Task: estimate the PBEsol result for a neutral Al vacancy in Sc3AlN4 (R-3m) (32-atom cell).
Answer: mean outward displacement of first-shell atoms from the defect site 0.119 Å and largest displacement magnitude among host-lattice atoms 0.121 Å

Task: estimate the PBE+D3(BJ) result for a neutral Bi-on-Te antisite (next to 2 Sb) in BiSb3Te6 (Cm) (30-atom cell).
Answer: mean outward displacement of first-shell atoms from the defect site -0.022 Å and largest displacement magnitude among host-lattice atoms 0.253 Å

Task: estimate the r2SCAN result for a neutral missing nickel atom in NiAl2 (P-3m1) (calculated in a cell of 27 atoms).
Answer: mean outward displacement of first-shell atoms from the defect site -0.066 Å and largest displacement magnitude among host-lattice atoms 0.068 Å

Q: What does PBE give for a neutral Cd-on-Zn antisite in Cd2ZnS3 (Cmc21) (24-atom cell)?
A: The mean outward displacement of first-shell atoms from the defect site is 0.150 Å and the largest displacement magnitude among host-lattice atoms is 0.174 Å.

Q: What does PBEsol give for a neutral missing indium atom in InP (I-4m2) (32-atom simulation cell, +2% equibiaxial strain parallel to (001))?
A: The mean outward displacement of first-shell atoms from the defect site is -0.298 Å and the largest displacement magnitude among host-lattice atoms is 0.300 Å.

Task: estimate the PBEsol result for a neutral Ga vacancy (site 3 of 4) in Ga6As5Sb (R3) (24-atom cell).
Answer: mean outward displacement of first-shell atoms from the defect site -0.233 Å and largest displacement magnitude among host-lattice atoms 0.279 Å

Task: estimate the PBE+D3(BJ) result for a neutral missing sulfur atom (site 4 of 7) in ordered NbWS3.5Se0.5 (P3m1) (calculated in a cell of 36 atoms).
Answer: mean outward displacement of first-shell atoms from the defect site -0.008 Å and largest displacement magnitude among host-lattice atoms 0.042 Å

Task: estimate the PBE result for a neutral Hf-on-Ti antisite in Hf2TiCN2 (Imm2) (30-atom cell).
Answer: mean outward displacement of first-shell atoms from the defect site 0.027 Å and largest displacement magnitude among host-lattice atoms 0.035 Å

Task: estimate the r2SCAN result for a neutral Hf vacancy (site 1 of 3) in Hf3TiC2N2 (R3m) (32-atom cell).
Answer: mean outward displacement of first-shell atoms from the defect site 0.101 Å and largest displacement magnitude among host-lattice atoms 0.126 Å

Task: estimate the PBEsol result for a neutral antimony-on-gold antisite defect (next to 9 Au and 3 Sb) in Au5Sb (R32) (calculated in a cell of 24 atoms).
Answer: mean outward displacement of first-shell atoms from the defect site 0.061 Å and largest displacement magnitude among host-lattice atoms 0.311 Å

Task: estimate the PBEsol result for a neutral magnesium-on-lithium antisite defect (site 1 of 6) in Li11Mg (P-6m2) (calculated in a cell of 48 atoms).
Answer: mean outward displacement of first-shell atoms from the defect site -0.003 Å and largest displacement magnitude among host-lattice atoms 0.017 Å

Task: estimate the PBE result for a neutral germanium-on-titanium antisite defect (site 2 of 2) in ordered TiSi0.75Ge0.25 (Fmmm) (calculated in a cell of 32 atoms).
Answer: mean outward displacement of first-shell atoms from the defect site 0.029 Å and largest displacement magnitude among host-lattice atoms 0.195 Å

Task: estimate the r2SCAN result for a neutral missing silicon atom (site 2 of 4) in TiNbSi4 (Amm2) (calculated in a cell of 30 atoms).
Answer: mean outward displacement of first-shell atoms from the defect site -0.056 Å and largest displacement magnitude among host-lattice atoms 0.270 Å

Task: estimate the PBE result for a neutral missing nitrogen atom (next to 1 In and 5 Sc) in ordered Sc0.6In0.4N (C2/m) (calculated in a cell of 30 atoms).
Answer: mean outward displacement of first-shell atoms from the defect site 0.059 Å and largest displacement magnitude among host-lattice atoms 0.304 Å

Q: What does PBEsol give for a neutral Sb-on-P antisite in In4PAsSb2 (P3m1) (under -0.75% of biaxial strain in the (0001) plane (on the ordered crystal's own axes), 32-atom cell)?
A: The mean outward displacement of first-shell atoms from the defect site is 0.177 Å and the largest displacement magnitude among host-lattice atoms is 0.276 Å.

Q: What does PBEsol give for a neutral zinc-on-magnesium antisite defect (site 2 of 2) in ordered Mg0.5Zn0.5O (P3m1) (calculated in a cell of 32 atoms)?
A: The mean outward displacement of first-shell atoms from the defect site is 0.011 Å and the largest displacement magnitude among host-lattice atoms is 0.018 Å.

Q: What does r2SCAN give for a neutral missing ytterbium atom in CrB-type YbSi (Cmcm) (calculated in a cell of 32 atoms)?
A: The mean outward displacement of first-shell atoms from the defect site is 0.025 Å and the largest displacement magnitude among host-lattice atoms is 0.096 Å.

Task: estimate the r2SCAN result for a neutral missing scandium atom (site 3 of 3) in ordered Sc0.5Al0.5N (Cm) (calculated in a cell of 36 atoms).
Answer: mean outward displacement of first-shell atoms from the defect site 0.105 Å and largest displacement magnitude among host-lattice atoms 0.139 Å

Q: What does PBE give for a neutral missing cadmium atom (next to 1 S and 3 Se) in ordered Mg0.25Cd0.75S0.75Se0.25 (R3m) (calculated in a cell of 32 atoms)?
A: The mean outward displacement of first-shell atoms from the defect site is -0.147 Å and the largest displacement magnitude among host-lattice atoms is 0.209 Å.

Q: What does PBEsol give for a neutral indium-on-silver antisite defect (site 2 of 2) in ordered AgIn0.5Ga0.5Se2 (I-4) (calculated in a cell of 32 atoms)?
A: The mean outward displacement of first-shell atoms from the defect site is 0.085 Å and the largest displacement magnitude among host-lattice atoms is 0.121 Å.

Q: What does r2SCAN give for a neutral N vacancy (next to 3 Al and 1 Sc) in ScInAl2N4 (P3m1) (32-atom cell)?
A: The mean outward displacement of first-shell atoms from the defect site is 0.017 Å and the largest displacement magnitude among host-lattice atoms is 0.125 Å.

Task: estimate the PBEsol result for a neutral missing sodium atom in ordered Na0.5Li0.5Ta0.5Nb0.5O3 (R3) (calculated in a cell of 40 atoms).
Answer: mean outward displacement of first-shell atoms from the defect site 0.064 Å and largest displacement magnitude among host-lattice atoms 0.086 Å

Q: What does PBE+D3(BJ) give for a neutral missing titanium atom in 1T-TiS2 (27-atom simulation cell, +3% equibiaxial strain parallel to (0001))?
A: The mean outward displacement of first-shell atoms from the defect site is -0.012 Å and the largest displacement magnitude among host-lattice atoms is 0.097 Å.

Q: What does PBEsol give for a neutral Al vacancy in LiAlS2 (P3m1) (36-atom cell)?
A: The mean outward displacement of first-shell atoms from the defect site is 0.118 Å and the largest displacement magnitude among host-lattice atoms is 1.840 Å.

Task: estimate the PBEsol result for a neutral missing arsenic atom (next to 2 Al and 2 Ga) in InGaAlAs3 (Imm2) (calculated in a cell of 30 atoms).
Answer: mean outward displacement of first-shell atoms from the defect site -0.203 Å and largest displacement magnitude among host-lattice atoms 0.579 Å

Q: What does PBEsol give for a neutral missing sulfur atom (next to 4 Mo) in Mo6SbS8 (R-3) (calculated in a cell of 30 atoms)?
A: The mean outward displacement of first-shell atoms from the defect site is 0.021 Å and the largest displacement magnitude among host-lattice atoms is 2.747 Å.

Q: What does PBE give for a neutral missing fluorine atom (next to 1 Na and 1 Zr) in Na3ZrF8 (Cmcm) (calculated in a cell of 24 atoms)?
A: The mean outward displacement of first-shell atoms from the defect site is -0.001 Å and the largest displacement magnitude among host-lattice atoms is 0.784 Å.

Task: estimate the PBEsol result for a neutral missing indium atom in ordered Al0.75In0.25Sb (P-43m) (calculated in a cell of 32 atoms).
Answer: mean outward displacement of first-shell atoms from the defect site -0.481 Å and largest displacement magnitude among host-lattice atoms 0.481 Å

Task: estimate the rVV10 result for a neutral tungsten-on-tellurium antisite defect in WSeTe (P6_3mc) (calculated in a cell of 24 atoms).
Answer: mean outward displacement of first-shell atoms from the defect site -0.233 Å and largest displacement magnitude among host-lattice atoms 0.256 Å

Task: estimate the PBE+D3(BJ) result for a neutral missing gallium atom (site 1 of 2) in 3R-GaSe (28-atom simulation cell, -1% equibiaxial strain parallel to (0001)).
Answer: mean outward displacement of first-shell atoms from the defect site -0.635 Å and largest displacement magnitude among host-lattice atoms 1.185 Å

Q: What does LDA give for a neutral Ge-on-Si antisite (site 2 of 2) in GeSi5N8 (I-4) (28-atom cell)?
A: The mean outward displacement of first-shell atoms from the defect site is 0.086 Å and the largest displacement magnitude among host-lattice atoms is 0.087 Å.

Q: What does PBEsol give for a neutral missing nitrogen atom (site 2 of 2) in β-Si3N4 (calculated in a cell of 42 atoms)?
A: The mean outward displacement of first-shell atoms from the defect site is -0.095 Å and the largest displacement magnitude among host-lattice atoms is 0.218 Å.